DFT results

[HSE06 hybrid DFT] beta-Si3N4 [P63/m], Al on Si's site next to C on Si's site, in its lowest form at each charge (remark: not checked against measurements): change in defect formation energy at -1.5% volumetric strain under hydrostatic deformation, charge state -1, Fermi level at the VBM = -163 meV, change in defect formation energy at +1.5% volumetric strain under hydrostatic deformation, charge state -1, Fermi level at the VBM = 153 meV, E_form(ε_biax = -2%) − E_form(ε_biax = 0), (001) plane, q = -1, EF = EV = -398 meV, E_form(ε_biax = +2%) − E_form(ε_biax = 0), (001) plane, q = -1, EF = EV = 313 meV, ΔE_form (-1% strain, uniaxial stress ∥ [100], q = -1, EF at VBM, most stable orientation) = -74 meV, ΔE_form (+1% strain, uniaxial stress ∥ [100], q = -1, EF at VBM, most stable orientation) = 37 meV
[HSE06 hybrid DFT] rutile tin dioxide [P42/mnm], bismuth incorporated on the tin sublattice (BiSn), ground-state structure at each charge state q (remark: not checked against measurements): change in defect formation energy at -1.5% volumetric strain under hydrostatic deformation, charge state -1, Fermi level at the VBM = 303 meV, change in defect formation energy at +1.5% volumetric strain under hydrostatic deformation, charge state -1, Fermi level at the VBM = -292 meV, E_form(ε_biax = -2%) − E_form(ε_biax = 0), (001) plane, q = -1, EF = EV = 439 meV, E_form(ε_biax = +2%) − E_form(ε_biax = 0), (001) plane, q = -1, EF = EV = -367 meV, strain-induced shift in formation energy for charge state q = -1 with EF at the valence band maximum, uniaxial stress along [100], ε = -1% = 41 meV, strain-induced shift in formation energy for charge state q = -1 with EF at the valence band maximum, uniaxial stress along [100], ε = +1% = -41 meV